Relaxed structures from a DFT study of the aqueous cleavage of the Si-H bond of Si(OSiH3)(SiH3)2-H (a cluster model of silicon's native oxide) by NH2O⁻; 3 further explicit waters

They can include metastable forms and fragments. Learned potentials proposed many of the starting structures.

The reactants' complex (18 H, 1 N, 5 O and 4 Si atoms, charge -1, singlet), relaxed in B3LYP-D4 in a continuum of water:
28
pbc="F F F"
Si -3.548 1.284 -2.487
O -2.405 1.771 -1.416
Si -1.087 1.175 -0.547
Si 0.431 0.305 -2.113
Si -1.878 -0.429 0.965
H -0.569 2.385 0.133
O 0.89 0.345 0.928
N 1.247 1.185 2.019
O 1.206 -3.534 0.51
O 2.693 -1.384 0.637
O 3.683 -0.084 2.759
H -3.532 -0.196 -2.625
H -3.289 1.894 -3.815
H -4.884 1.715 -2.008
H -0.149 0.381 -3.486
H 0.737 -1.123 -1.842
H 1.713 1.061 -2.128
H -3.36 -0.59 0.845
H -1.601 -0.055 2.378
H -1.285 -1.766 0.7
H 0.458 1.151 2.673
H 1.258 2.142 1.652
H 1.785 -2.701 0.538
H 0.299 -3.198 0.453
H 1.663 -0.363 0.8
H 3.142 -1.217 -0.204
H 3.485 -0.669 1.974
H 2.899 0.515 2.709

The products' complex (18 H, 1 N, 5 O and 4 Si atoms, charge -1, singlet), relaxed in B3LYP-D4 in a continuum of water:
28
pbc="F F F"
Si 2.649 2.734 -0.102
O 1.446 1.758 0.382
Si 0.511 0.308 -0.139
Si 2.442 -1.003 -0.567
Si -0.539 1.63 -1.801
H -3.075 1.423 0.705
O -0.348 -1.225 -0.59
N -1.772 -1.285 -0.489
O -1.923 -3.686 0.747
O -0.484 -2.201 2.712
O -0.251 0.253 1.391
H 3.219 2.323 -1.415
H 2.162 4.134 -0.245
H 3.761 2.743 0.889
H 3.727 -0.295 -0.284
H 2.533 -1.452 -1.989
H 2.473 -2.248 0.257
H -1.49 0.943 -2.728
H -1.287 2.785 -1.218
H 0.508 2.243 -2.675
H -2.068 -0.596 0.212
H -2.159 -0.973 -1.386
H -0.982 -2.768 2.085
H -1.995 -2.835 0.21
H -0.396 -1.34 2.245
H -3.821 1.512 0.823
H -0.013 1.009 1.947
H -2.83 -3.889 1.021

An intermediate (18 H, 1 N, 5 O and 4 Si atoms, charge -1, singlet), relaxed in B3LYP-D4 in a continuum of water:
28
pbc="F F F"
Si -3.854 1.443 -0.561
O -2.428 0.933 -1.152
Si -0.91 0.381 -0.33
Si 0.154 2.386 -0.959
Si -0.871 -1.444 -1.817
H -1.565 0.336 1.021
O 0.644 -0.325 0.503
N 1.051 0.29 1.72
O 2.973 -1.382 2.793
O 1.076 -2.941 1.24
O 2.895 -0.502 -0.989
H -4.748 1.829 -1.686
H -4.542 0.384 0.232
H -3.703 2.627 0.333
H -0.637 3.591 -0.574
H 1.532 2.591 -0.419
H 0.279 2.434 -2.446
H -2.087 -2.288 -1.622
H -0.934 -0.951 -3.224
H 0.299 -2.364 -1.741
H 0.213 0.368 2.312
H 1.332 1.255 1.504
H 3.772 -1.27 2.257
H 2.322 -0.711 2.428
H 1.804 -2.707 1.848
H 0.818 -2.055 0.888
H 3.053 -1.449 -1.108
H 2.062 -0.456 -0.452

An intermediate (18 H, 1 N, 5 O and 4 Si atoms, charge -1, singlet), relaxed in B3LYP-D4 in a continuum of water:
28
pbc="F F F"
Si 1.296 2.075 0.352
O 0.489 0.807 -0.258
Si -1.085 -0.002 0.042
Si -1.865 0.858 -2.12
Si -2.269 1.855 1.089
H -2.33 -0.897 0.193
O -0.394 -1.544 -0.902
N 0.844 -1.408 -1.534
O -0.383 -0.625 1.59
O 2.134 -1.299 1.836
O 2.543 -3.138 -0.091
H 2.759 1.851 0.188
H 0.959 3.341 -0.357
H 1.017 2.284 1.798
H -1.049 0.412 -3.312
H -1.873 2.356 -2.301
H -3.268 0.481 -2.53
H -1.758 3.254 0.855
H -3.67 1.926 0.538
H -2.502 1.847 2.581
H 1.514 -2.121 -1.161
H 1.198 -0.453 -1.307
H 0.748 -1.509 -2.553
H -0.992 -1.253 2.002
H 1.16 -1.044 1.757
H 2.262 -1.552 2.761
H 2.424 -2.54 0.696
H 2.089 -3.961 0.147

A reactant or product on its own (11 H, 1 N, 2 O and 4 Si atoms, singlet), relaxed in B3LYP-D4 in a continuum of water:
18
pbc="F F F"
N 0.666 1.301 2.012
O -0.428 1.183 1.068
Si -0.001 0.275 -0.274
Si -1.83 0.585 -1.72
Si 2.104 0.962 -1.06
O 0.132 -1.315 0.136
Si -0.528 -2.576 0.969
H 0.702 2.302 2.229
H 0.321 0.845 2.863
H -3.102 0.208 -1.049
H -1.659 -0.266 -2.927
H -1.914 2.006 -2.149
H 3.203 0.297 -0.313
H 2.245 0.616 -2.5
H 2.242 2.436 -0.921
H -0.391 -2.339 2.426
H -1.965 -2.715 0.625
H 0.202 -3.805 0.586
